DFT results

1. grain boundary diffusion of Ge along the Σ5 (210)[001] symmetric tilt grain boundary in fcc Rh: GGA-PBEsol (remark: the same calculation in r2SCAN missed its lab check) diffusion barrier of the Ge_RhV_Rh pair along [001] 1.13 eV, diffusion barrier of the Ge_RhV_Rh pair along [1-20] 1.68 eV, activation energy for migration of the Ge interstitial or interstitialcy along [001] 1.23 eV